1. triclinic C11H13Cl2N3OPt (P-1): r2SCAN+rVV10 E_coh with spin-orbit coupling 4.72 eV atom⁻¹
2. monoclinic TaP2O7 (P21): r2SCAN E_coh with spin-orbit coupling 5.91 eV atom⁻¹
3. rhombohedral PtMgO3 (R3c): r2SCAN E_coh with spin-orbit coupling 4.66 eV atom⁻¹
4. RbNaOs2O8 (C2/m): r2SCAN E_coh with spin-orbit coupling 4.67 eV atom⁻¹
5. HfO2 (Pmn21): r2SCAN E_coh with spin-orbit coupling 7.66 eV atom⁻¹; vs measured: HfO2 (phase not stated): cohesive energy = 7.815 eV per atom (heats of formation)
6. MgTiIr2 (Fm-3m): r2SCAN E_coh with spin-orbit coupling 5.63 eV atom⁻¹
7. La6OsCl10 (P-1): r2SCAN+rVV10 E_coh with spin-orbit coupling 5.01 eV atom⁻¹
8. cubic AlZnIrTi (F-43m): r2SCAN E_coh with spin-orbit coupling 4.76 eV atom⁻¹
9. orthorhombic Os2Si3 (Pbcn): r2SCAN E_coh with spin-orbit coupling 6.33 eV atom⁻¹
10. cubic ordered RbTa0.5Nb0.5O3 (Fm-3m): r2SCAN E_coh with spin-orbit coupling 5.99 eV atom⁻¹
11. triclinic C20H20Cl2N4PtS4 (P-1): r2SCAN+rVV10 E_coh with spin-orbit coupling 4.82 eV atom⁻¹
12. monoclinic Pt2CuNa2O6 (C2/m): r2SCAN E_coh with spin-orbit coupling 4.10 eV atom⁻¹